molybdenum (110) (clean starting surface, added sulfur coverage 3.6 nm⁻²), recoil ejection of Mo from the surface, outward kick perpendicular to the surface on the Mo atom (10 Mo-Mo plus 1 Mo-S surface bonds, 1.68 Å below the top atom), 0.84 nm² supercell at 0 K by r2SCAN molecular dynamics (remark: not checked against measurements) => estimated asymptotic outward kinetic energy of Mo for an initial recoil energy of 8.081 eV 0.36 eV, estimated asymptotic outward kinetic energy of Mo for an initial recoil energy of 10.7 eV 3.00 eV